compound & system & method & remark & total in-plane IR intensity per cell (both components added) [km/mol] \\
\hline
α-cristobalite SiO$_{2}$(101) slab bearing 4.9 single silanols (≡Si-OH) per square nanometer of surface & band of the torsion of OH bonded to Hf (mixed with the skeletal bend at Hf bonded to Cl and four O; the lower in wavenumber of 2 such; one mode per cell) at the reacting site before the step O-HfCl(OH)2* + H2O → O-Hf(OH)3* + HCl (earlier: HfCl4 binds at O-H and loses Cl as HCl, then H2O replaces the grafted group's Cl with OH, releasing HCl (twice)), cell covering 1.6 square nanometres & GGA-PBEsol & not checked against measurements; less sure, as it couples to atoms that were held; rough, from few k-points & 36 \\